Mo in No. 229, (100) cleavage with Mg replacing Mo atoms at the fracture plane, 2.52 Mg atoms/nm² (1 per 4 primitive surface cells), charge-neutral supercell, cleaved between atomic layers 1.58 Å apart / r2SCAN+rVV10 on r2SCAN geometries (remark: not checked against measurements; r2SCAN probably overstates the clean faces' magnetism) / rigid ΔW_sep per Mg atom (doped minus pure crystal): -2.52 eV / maximum traction under rigid separation (estimated at the r2SCAN peak-traction opening): 39.8 GPa / relative shift of the maximum traction from the pure-crystal value, estimated at the opening of maximum traction in r2SCAN: -10.7 %